Fe2VSb3O12 (I4_1md) by r²SCAN+U => density 6.00 g/cm3, energy relative to competing phases 1 meV/atom
LiCa3Sn2 (Pmc2_1) by PBE => density 3.47 g/cm3, energy relative to competing phases 53 meV/atom, cohesion energy 2.84 eV/atom, electronic density of states at the Fermi level N(E_F) 0.75 per eV per atom
LuThPt2 (Amm2) by r²SCAN => density 14.59 g/cm3, energy relative to competing phases -9 meV/atom, cohesion energy 6.76 eV/atom, electronic density of states at the Fermi level N(E_F) 0.71 per eV per atom
LaFeSi (P4/nmm) by PBE => density 6.12 g/cm3, energy relative to competing phases -59 meV/atom, cohesion energy 5.15 eV/atom, electronic density of states at the Fermi level N(E_F) 0.95 per eV per atom